GaBAl₂N₂P₂ in Pm
functional: rSCAN
remark: doubtful: it includes the strain energy of another functional's geometry
enthalpy of mixing ΔH_mix from the Pmc21 end members GaAlNP and BAlNP: 41.94 meV/atom